Task: estimate the ωB97M(2) with measured sublimation enthalpies result for the reaction MoCp(CO)2(NO)(g) + 2 HCHO(g) → Mo(s) + CO2(g) + 2 C2H2(g) + HCN(g) + 3 CO(g) + 2 H2(g) (remark: the same calculation in ωB97M-V missed its lab check).
Answer: Δ_rH(298 K) 3.61 eV

Q: What does ωB97M(2) with measured sublimation enthalpies and rev-vdW-DF2's formation energy of the solid give for the reaction 3 Ir(Me-amd)(CO)2(g) + 5 SiH3N(CH3)2(g) → Ir3Si5(s) + 3 CH3CHNCH3(g) + 5 CH3NCH2(g) + 3 HCN(g) + 6 CO(g) + 23/2 H2(g) (Me-amd: N,N'-dimethylacetamidinate) (remark: the same calculation in ωB97M-V missed its lab check)?
A: The Δ_rH(298 K) is 9.43 eV.

Task: estimate the ωB97M(2) with measured sublimation enthalpies result for the reaction Ru(PhEt)(chd)(g) + 8 NH3(g) → Ru(s) + C6H6(g) + 8 HCN(g) + 14 H2(g) (PhEt: ethylbenzene, chd: 1,3-cyclohexadiene) (remark: the same calculation in ωB97M-V missed its lab check).
Answer: Δ_rH(298 K) 14.46 eV

Q: What does ωB97M-V with measured sublimation enthalpies give for the reaction Rh(CH2CHCH2)3(g) + 27/8 (CH3)3CNH2(g) → Rh(s) + 21/4 CH3CH2CH3(g) + 27/8 CH2CNH(g) (remark: this method missed its lab check)?
A: The Δ_rH(298 K) is 1.72 eV.

Task: estimate the CCSD(T) with measured sublimation enthalpies result for the reaction Ir(cod)Cp(g) + 13 HCOOH(g) → Ir(s) + 26 CO(g) + 43/2 H2(g) (cod: 1,5-cyclooctadiene).
Answer: Δ_rH(298 K) 18.53 eV